Computed values

## W substituting for Al at the Σ5 (310)[001] symmetric tilt grain boundary in CsCl-type RhAl, one solute atom per 0.84 nm²
RPBE results
remark: not checked against measurements
Rice-Wang change in cleavage work per impurity atom (negative when embrittling), impurity at its minimum-energy site on either cleaved surface: 0.00 eV